Q: What does r2SCAN give for Sr2PdZn6 in #164 (remark: metallic, and in good metals electrons carry most of the heat)?
A: The bulk over shear modulus is 2.68, the longitudinal sound speed is 3.58 km/s, the transverse sound speed is 1.79 km/s, the mean sound speed is 2.00 km/s, the Debye temperature is 221 K and the minimum lattice thermal conductivity is 0.54 W/(m K).

Task: estimate the r2SCAN result for Ca6As2ON in #123 (remark: metallic, and in good metals electrons carry most of the heat).
Answer: bulk over shear modulus 1.39, longitudinal sound speed 6.06 km/s, transverse sound speed 3.67 km/s, mean sound speed 4.06 km/s, Debye temperature 439 K and minimum lattice thermal conductivity 0.99 W/(m K)

Task: estimate the r2SCAN result for Sr2InGaS5 in #36.
Answer: bulk over shear modulus 2.34, longitudinal sound speed 4.39 km/s, transverse sound speed 2.29 km/s, mean sound speed 2.56 km/s, Debye temperature 267 K and minimum lattice thermal conductivity 0.61 W/(m K)

Task: estimate the r2SCAN result for V3Sb4 in C2/m (remark: metallic, and in good metals electrons carry most of the heat).
Answer: bulk over shear modulus 1.45, longitudinal sound speed 4.62 km/s, transverse sound speed 2.77 km/s, mean sound speed 3.06 km/s, Debye temperature 329 K and minimum lattice thermal conductivity 0.74 W/(m K)

Q: What does r2SCAN give for Cr2MnZnN in #38 (remark: metallic, and in good metals electrons carry most of the heat)?
A: The bulk over shear modulus is 1.46, the longitudinal sound speed is 6.17 km/s, the transverse sound speed is 3.69 km/s, the mean sound speed is 4.09 km/s, the Debye temperature is 524 K and the minimum lattice thermal conductivity is 1.4 W/(m K).

Task: estimate the r2SCAN result for YIr4Ge6 in #121 (remark: metallic, and in good metals electrons carry most of the heat).
Answer: bulk over shear modulus 2.32, longitudinal sound speed 4.91 km/s, transverse sound speed 2.57 km/s, mean sound speed 2.87 km/s, Debye temperature 328 K and minimum lattice thermal conductivity 0.82 W/(m K)

Task: estimate the r2SCAN result for Sr2PtAgIn4 in #38 (remark: metallic, and in good metals electrons carry most of the heat).
Answer: bulk over shear modulus 1.98, longitudinal sound speed 3.32 km/s, transverse sound speed 1.82 km/s, mean sound speed 2.03 km/s, Debye temperature 206 K and minimum lattice thermal conductivity 0.45 W/(m K)

Q: What does r2SCAN give for LaNi9In2 in #127 (remark: metallic, and in good metals electrons carry most of the heat)?
A: The bulk over shear modulus is 2.27, the longitudinal sound speed is 5.09 km/s, the transverse sound speed is 2.68 km/s, the mean sound speed is 3.00 km/s, the Debye temperature is 372 K and the minimum lattice thermal conductivity is 1.0 W/(m K).

Q: What does r2SCAN+rVV10 give for C2H6MgO6 in #61?
A: The bulk over shear modulus is 2.02, the longitudinal sound speed is 6.13 km/s, the transverse sound speed is 3.35 km/s, the mean sound speed is 3.74 km/s, the Debye temperature is 542 K and the minimum lattice thermal conductivity is 1.7 W/(m K).

Q: What does r2SCAN give for CaAuInAl in #12 (remark: metallic, and in good metals electrons carry most of the heat)?
A: The bulk over shear modulus is 1.71, the longitudinal sound speed is 4.16 km/s, the transverse sound speed is 2.39 km/s, the mean sound speed is 2.65 km/s, the Debye temperature is 283 K and the minimum lattice thermal conductivity is 0.64 W/(m K).

Task: estimate the r2SCAN result for Mg2ScTaN4 in #10.
Answer: bulk over shear modulus 1.35, longitudinal sound speed 7.90 km/s, transverse sound speed 4.83 km/s, mean sound speed 5.33 km/s, Debye temperature 721 K and minimum lattice thermal conductivity 2.0 W/(m K)

Q: What does r2SCAN give for Ca6Mg3Al in #11 (remark: metallic, and in good metals electrons carry most of the heat)?
A: The bulk over shear modulus is 2.08, the longitudinal sound speed is 4.78 km/s, the transverse sound speed is 2.59 km/s, the mean sound speed is 2.89 km/s, the Debye temperature is 270 K and the minimum lattice thermal conductivity is 0.55 W/(m K).

Task: estimate the r2SCAN result for Li2SrSnS4 in #121.
Answer: bulk over shear modulus 1.89, longitudinal sound speed 4.67 km/s, transverse sound speed 2.60 km/s, mean sound speed 2.90 km/s, Debye temperature 306 K and minimum lattice thermal conductivity 0.69 W/(m K)

Q: What does r2SCAN+rVV10 give for Y4CSb2 in #139 (remark: metallic, and in good metals electrons carry most of the heat)?
A: The bulk over shear modulus is 2.09, the longitudinal sound speed is 4.64 km/s, the transverse sound speed is 2.51 km/s, the mean sound speed is 2.80 km/s, the Debye temperature is 283 K and the minimum lattice thermal conductivity is 0.62 W/(m K).

Task: estimate the r2SCAN result for CrNi6Rh in Fmmm (remark: metallic, and in good metals electrons carry most of the heat).
Answer: bulk over shear modulus 2.00, longitudinal sound speed 5.97 km/s, transverse sound speed 3.27 km/s, mean sound speed 3.65 km/s, Debye temperature 484 K and minimum lattice thermal conductivity 1.4 W/(m K)

Task: estimate the r2SCAN result for TaNiRu in #8 (remark: metallic, and in good metals electrons carry most of the heat).
Answer: bulk over shear modulus 3.15, longitudinal sound speed 5.20 km/s, transverse sound speed 2.46 km/s, mean sound speed 2.77 km/s, Debye temperature 342 K and minimum lattice thermal conductivity 0.97 W/(m K)

Task: estimate the r2SCAN result for Zr3RhO in #63 (remark: metallic, and in good metals electrons carry most of the heat).
Answer: bulk over shear modulus 2.20, longitudinal sound speed 5.87 km/s, transverse sound speed 3.12 km/s, mean sound speed 3.49 km/s, Debye temperature 406 K and minimum lattice thermal conductivity 1.0 W/(m K)

Task: estimate the r2SCAN+U result for FeAu2ScO6 in #15.
Answer: bulk over shear modulus 3.18, longitudinal sound speed 5.06 km/s, transverse sound speed 2.38 km/s, mean sound speed 2.68 km/s, Debye temperature 346 K and minimum lattice thermal conductivity 1.0 W/(m K)

Task: estimate the r2SCAN result for Ca2Pt4CuGa3 in #115 (remark: metallic, and in good metals electrons carry most of the heat).
Answer: bulk over shear modulus 3.61, longitudinal sound speed 4.01 km/s, transverse sound speed 1.80 km/s, mean sound speed 2.03 km/s, Debye temperature 230 K and minimum lattice thermal conductivity 0.61 W/(m K)

Q: What does r2SCAN give for Gd2Cu(SO4)2(TeO3)2 in P-1?
A: The bulk over shear modulus is 1.69, the longitudinal sound speed is 4.35 km/s, the transverse sound speed is 2.51 km/s, the mean sound speed is 2.78 km/s, the Debye temperature is 347 K and the minimum lattice thermal conductivity is 0.91 W/(m K).

Task: estimate the r2SCAN+rVV10 result for NbV3Se2S6 in #25.
Answer: bulk over shear modulus 1.75, longitudinal sound speed 4.34 km/s, transverse sound speed 2.47 km/s, mean sound speed 2.75 km/s, Debye temperature 306 K and minimum lattice thermal conductivity 0.72 W/(m K)

Task: estimate the r2SCAN result for CaSc2Ga4 in #71 (remark: metallic, and in good metals electrons carry most of the heat).
Answer: bulk over shear modulus 1.69, longitudinal sound speed 4.95 km/s, transverse sound speed 2.85 km/s, mean sound speed 3.16 km/s, Debye temperature 343 K and minimum lattice thermal conductivity 0.78 W/(m K)

Task: estimate the r2SCAN result for Pt5Ga in C2/m (remark: metallic, and in good metals electrons carry most of the heat).
Answer: bulk over shear modulus 5.03, longitudinal sound speed 4.04 km/s, transverse sound speed 1.60 km/s, mean sound speed 1.81 km/s, Debye temperature 219 K and minimum lattice thermal conductivity 0.66 W/(m K)

Q: What does r2SCAN give for Ag2Cr2TiSe6 in #162?
A: The bulk over shear modulus is 3.34, the longitudinal sound speed is 3.88 km/s, the transverse sound speed is 1.79 km/s, the mean sound speed is 2.02 km/s, the Debye temperature is 218 K and the minimum lattice thermal conductivity is 0.54 W/(m K).

Q: What does r2SCAN give for HfPt6In in #123 (remark: metallic, and in good metals electrons carry most of the heat)?
A: The bulk over shear modulus is 2.72, the longitudinal sound speed is 4.27 km/s, the transverse sound speed is 2.12 km/s, the mean sound speed is 2.38 km/s, the Debye temperature is 280 K and the minimum lattice thermal conductivity is 0.74 W/(m K).

Q: What does r2SCAN give for Ba4Ag3Zn in Pmm2 (remark: metallic, and in good metals electrons carry most of the heat)?
A: The bulk over shear modulus is 2.62, the longitudinal sound speed is 2.46 km/s, the transverse sound speed is 1.24 km/s, the mean sound speed is 1.39 km/s, the Debye temperature is 125 K and the minimum lattice thermal conductivity is 0.25 W/(m K).

Task: estimate the r2SCAN result for CrFe8 in I4/mmm (remark: metallic, and in good metals electrons carry most of the heat).
Answer: bulk over shear modulus 1.94, longitudinal sound speed 5.92 km/s, transverse sound speed 3.27 km/s, mean sound speed 3.65 km/s, Debye temperature 478 K and minimum lattice thermal conductivity 1.3 W/(m K)

Task: estimate the r2SCAN result for Y2ZnSi2 in #127 (remark: metallic, and in good metals electrons carry most of the heat).
Answer: bulk over shear modulus 1.56, longitudinal sound speed 5.71 km/s, transverse sound speed 3.36 km/s, mean sound speed 3.72 km/s, Debye temperature 406 K and minimum lattice thermal conductivity 0.93 W/(m K)

Q: What does r2SCAN give for Ca6Mg7 in R-3m (remark: metallic, and in good metals electrons carry most of the heat)?
A: The bulk over shear modulus is 1.83, the longitudinal sound speed is 5.30 km/s, the transverse sound speed is 2.98 km/s, the mean sound speed is 3.31 km/s, the Debye temperature is 314 K and the minimum lattice thermal conductivity is 0.63 W/(m K).

Task: estimate the r2SCAN result for BaAu5In in #119 (remark: metallic, and in good metals electrons carry most of the heat).
Answer: bulk over shear modulus 4.96, longitudinal sound speed 2.89 km/s, transverse sound speed 1.15 km/s, mean sound speed 1.30 km/s, Debye temperature 139 K and minimum lattice thermal conductivity 0.37 W/(m K)

Task: estimate the r2SCAN result for La3Cu2Zn3 in #63 (remark: metallic, and in good metals electrons carry most of the heat).
Answer: bulk over shear modulus 3.22, longitudinal sound speed 3.27 km/s, transverse sound speed 1.53 km/s, mean sound speed 1.73 km/s, Debye temperature 183 K and minimum lattice thermal conductivity 0.45 W/(m K)

Q: What does r2SCAN+rVV10 give for Y4Bi2S9 in #165?
A: The bulk over shear modulus is 2.93, the longitudinal sound speed is 4.84 km/s, the transverse sound speed is 2.34 km/s, the mean sound speed is 2.63 km/s, the Debye temperature is 265 K and the minimum lattice thermal conductivity is 0.61 W/(m K).